{"compound": "CuPtTaO6", "space_group": "P42nm", "method": "r2SCAN", "hole effective mass mh* in the (001) plane [m₀]": 2.6}
{"compound": "Mn-Pd-Ga compound Mn2Pd9Ga", "space_group": "P4/mmm", "method": "r2SCAN", "resistivity–mean free path product along the worst axis [×10⁻¹⁶ Ω m²]": 14.7, "spin polarization P of the electric current [%]": 7}
{"compound": "La7Fe4C9 (lanthanum iron carbide)", "space_group": "C2/m", "method": "r2SCAN", "average La Bader charge [e]": 1.49, "average Fe Bader charge [e]": 0.25, "average C Bader charge [e]": -1.27}
{"compound": "RbKSeO3", "space_group": "P-3m1", "method": "r2SCAN shifted to the HSE06 gap", "ordinary refractive index at 589 nm": 1.70, "refractive index along the c axis at 589 nm": 1.60}
{"compound": "SrRuZn2Ga", "space_group": "P4/mmm", "method": "r2SCAN", "Sr 4d partial density of states at the Fermi level per eV per Sr atom": 0.32, "Ru 4d partial density of states at the Fermi level per eV per Ru atom": 0.40, "Zn 3d partial density of states at the Fermi level per eV per Zn atom": 0.011, "Ga 4s partial density of states at the Fermi level per eV per Ga atom": 0.018, "Ga 4p partial density of states at the Fermi level per eV per Ga atom": 0.45}
{"compound": "Gd6WO12 (gadolinium tungsten oxide)", "space_group": "R-3", "method": "r2SCAN", "energy separation to the next valence band of the same spin [eV]": 0.00}
{"compound": "Hf4CS5", "space_group": "C2/m", "method": "r2SCAN", "ΔEf [eV per atom]": -1.64}
{"compound": "Ba2LaZn2TaO8", "space_group": "P4/mmm", "method": "r2SCAN", "electron effective mass in the ab plane [m₀]": 0.31}
{"compound": "Ta-Nb-Pd compound Ta5Nb4Pd", "space_group": "P4/mmm", "method": "r2SCAN", "first-neighbor distance r(Ta–Nb) [angstrom]": 2.81, "first-neighbor distance r(Ta–Pd) [angstrom]": 2.83}
{"compound": "LiScUS4", "space_group": "Imma", "method": "r2SCAN", "saturation magnetization [T]": 0.14, "spin polarization P at the Fermi energy [%]": 100}
{"compound": "Fr2AsCl5", "space_group": "I4mm", "method": "HSE06", "computed band gap Eg [eV]": 4.08}
{"compound": "C8H4Cu3IN8", "space_group": "C2/m", "method": "r2SCAN+rVV10", "computed Eg^dir [eV]": 1.96, "computed Eg (with SOC) [eV]": 1.90}